r2SCAN meta-GGA gives the (001) surface of YIrGe2 (space group Immm) (ending in half a plane of Y over 2 Ge) a surface energy σ of 1.32 J/m².

r2SCAN meta-GGA gives a (101)-oriented surface of tetragonal Mn₇Pd₉ (space group I4/mmm, #139) (terminated by a half layer of Mn₂Pd₂, with 2 Pd beneath) a surface energy σ of 1.91 J/m².

r2SCAN meta-GGA gives the (001) surface of ScCu2Si2 (space group I4/mmm) (ending in half a plane of Sc over Si) a surface energy σ of 1.88 J/m².

r2SCAN+rVV10 predicts that the (001) surface of Sc5SiTe5 (space group C2/m) (ending in half a plane of Te over Te and Sc) has a surface energy σ of 0.68 J/m².